{"formula": "zinc-blende InP", "sg": "F-43m", "case": "(H_i–Se_P) defect complex, charge 0, atom: P with 4 In at 2.53 to 2.57 Å, 3.1 Å from the defect", "xc": "r2SCAN", "P Bader charge q (ground state) [e]": -0.82, "shift in the QTAIM atomic charge of P from its value in the defect-free crystal [e]": 0.00}